Compound & Space group & Case & Functional & Result \\
\hline
Hf$_3$AgB$_4$Bi$_2$ & P-6m2 & - & DFT-PBEsol & modulus of rigidity 31 GPa; E-modulus 85 GPa \\
LuFeCo & Imma & - & DFT (r2SCAN) & net magnetization 1.07 Bohr magnetons per atom \\
CdNiGe$_2$O$_6$ & C2/c & - & DFT (r2SCAN) & net magnetization 0.00 Bohr magnetons per atom \\
Sc$_3$MgC$_2$ & P6$_3$/mmc & - & DFT (r2SCAN) & B$_0$ 69 GPa \\
Ti$_4$Fe$_3$Hg$_2$ & I4/mmm & - & DFT (r2SCAN) & B$_0$ 94 GPa \\
Hf$_8$In$_4$N$_5$ & P-6m2 & - & DFT (r2SCAN) & modulus of rigidity 98 GPa; E-modulus 243 GPa \\
Pd$_{30}$Rh$_6$Te$_{23}$ & P1 & - & DFT (r2SCAN) & modulus of rigidity 29 GPa; E-modulus 78 GPa \\
Ti$_4$Ru$_3$ & R-3 & - & DFT (r2SCAN) & net magnetization 0.00 Bohr magnetons per atom \\
Rh2InGa & Fm-3m & (110) surface & DFT (r2SCAN) & surface energy per unit area 1.14 J/m^2 \\
K$_3$CuTe$_2$ & R-3c & - & hybrid DFT (HSE06) & volume per atom 41.4 Å3/atom \\
Mo2O3 & Pbca & - & r²SCAN+U & theoretical density 6.73 g cm⁻³; signed distance to the hull of all other phases (positive above) 11 meV/atom \\
Ca$_3$Au$_2$Ga$_9$ & Immm & - & DFT (r2SCAN) & theoretical density 7.08 g cm⁻³; signed distance to the hull of all other phases (positive above) 43 meV/atom; cohesive energy E$_c$ 3.26 eV per atom; DOS at E$_F$ 0.23 per eV per atom \\
Ti3NbC4 & Cmmm & interstitial H & DFT (r2SCAN) & net cell magnetic moment change ΔM for one added H atom 0.00 μ_B \\
La6Cu7GaO14 & R-3 & - & DFT-PBEsol & modulus of rigidity 28 GPa; E-modulus 77 GPa \\
Sc$_2$Zr$_6$N$_7$ & Fm-3m & H interstitial & DFT (r2SCAN) & interstitial hydrogen binding energy 0.51 eV; relaxation volume Ω$_{rel}$ of an interstitial hydrogen atom -0.4 Å^3; net cell magnetic moment change ΔM for one added H atom 0.00 μ_B \\
KBi$_2$ & C2/m & - & r²SCAN+rVV10 & area-weighted mean surface energy from the Wulff construction 0.33 J/m^2; percentage of total facet area from the dominant form in the equilibrium morphology 28 %; degree of flatness of the equilibrium particle shape 1.07; elongation of the Wulff shape 1.31; sphericity of the equilibrium crystal shape 0.90; formation energy E$_f$ of 5 nm NPs -0.214 eV per atom \\